PbSbSe2I in C2/m, at 3 GPa / r2SCAN meta-GGA / mean electron mass 0.26 m_e
BaOsF6 in R-3m / HSE06 hybrid DFT / energy of formation -2.72 eV/atom
C2H4Se2 in Pna21 / rMS-RPBEl / hole mass (harmonic mean over directions) 2.182 m_e
cesium beryllium arsenide CsBe4As3 in P4/mmm, +1.5% uniaxial strain along [001] / r2SCAN meta-GGA / mean electron mass 0.37 m_e
PbMg4S3Se2 in I4mm / r2SCAN-L (remark: doubtful: it includes the strain energy of another functional's geometry) / energy of formation -1.28 eV/atom
SrPbHgO2Cl2 in Cm / DD-RSH-CAM / theoretical smallest direct gap 5.119 eV
NbWMoS6 in P3m1 / rVV10 / elastic constant C33 56.53 GPa / elastic constant C44 14.18 GPa / Poisson's ratio (Hill average) 0.251
Hf-Ti-Zn compound HfTi2Zn3 in P4/mmm / DFT (PBEsol) / elastic constant C44 98.83 GPa / Poisson's ratio (Hill average) 0.320
Rh-Cu compound RhCu7 in Fm-3m, +2% biaxial strain in the (001) plane / PET-MAD-S 1.6 (machine-learned potential) / energy relative to the unstrained cell 3.854 meV/atom / mean in-plane stress, positive in tension 2.432 GPa
Ag2HgSiS2Te2 in C2 / GW (G0W0 from r2SCAN) / theoretical smallest direct gap 1.210 eV
CFN in Pmmn / HSE06+D3 / volume 18.0 Å³/atom
Cr-Fe-Cu compound CrFe5Cu2 in I4/mmm / DFT (PBEsol) (remark: doubtful) / transverse speed of sound in a polycrystal 3.408 km/s / elastic Debye temperature 511.2 K
C4MnNS5 in C2/c, at 4 GPa / r2SCAN+rVV10 / mean electron mass 1.29 m_e
niobium iridium nickel silicide Nb3IrNi3Si5 in R3m / MACE-MPA-0 (machine-learned potential) / lowest optical phonon at the zone centre (negative if imaginary) 29.37 cm⁻¹
sodium lithium actinium phosphide NaLi2AcP2 in P-3m1, +1.6% uniaxial strain along [0001], other dimensions held / DFT (PBEsol) / onset of strong absorption (10 per μm) 1.414 eV / reflectance at 589 nm 37.81 % / refractive index at 589 nm 3.637 / extinction coefficient at 589 nm 1.374 / refractive index at 193 nm 1.046 / extinction coefficient at 193 nm 2.260
BeCu2TiTe4 in I-4 / PET-MAD-S 1.6 (machine-learned potential) / elastic constant C44 18.83 GPa / Poisson's ratio (Hill average) 0.380 / longitudinal speed of sound in a polycrystal 3.689 km/s / transverse speed of sound in a polycrystal 1.626 km/s / elastic Debye temperature 184.2 K